First-principles data

According to rev-vdW-DF2//r2SCAN+rVV10, the etch step (*O)SiF3 + HCl(g) → *OH + SiClF3(g) (HCl breaking the last Si-O back bond; once the site has reacted with 2 HF) on amorphous SiO2 with 4.1 OH per nm² (at a site where one Si atom starts bonded to F at 1.57, F at 1.57, F at 1.57, O at 1.59 Å, 1.45 nm² cell) (remark: r2SCAN+rVV10 missed its lab check on barriers; one patch of a glass that a learned potential made; one site of one small amorphous model; the surface is metastable, as it has a lower form) has a barrier height measured from the adsorbed state of 1.50 eV, an energy of the transition state relative to the isolated reactants of 0.94 eV and a backward barrier from the adsorbed product state of 0.62 eV.